DFT results

Σ = 9 (221)[1-10] symmetrical tilt boundary in fcc Cu, elongated perpendicular to the interface at 0 K, in-plane lattice constrained, 80-site bicrystal, least width 5.1 Å, interfaces separated by 12 Å, 450 eV cutoff
functional: RPBE
remark: not checked against measurements; usually a few % past an instability
peak normal stress σ_max in an ab initio tensile test: 11.9 GPa